Computed values

| Formula | Symmetry | System | Theory | Result |
|---|---|---|---|---|
| Ni3In | Pm-3m | - | optB86b-vdW | electronic DOS in a window of about ±0.2 eV centered on the Fermi energy 1.039 states/eV per atom; ⟨vF⟩ 2.308 10⁵ m/s; spin polarization near EF -48.23 %; maximum local spin moment 0.252 Bohr magnetons |
| TlLaSeTe | #187 | -1.6% (0001) biaxial strain | mBEEF | calculated bandgap energy 1.80 eV |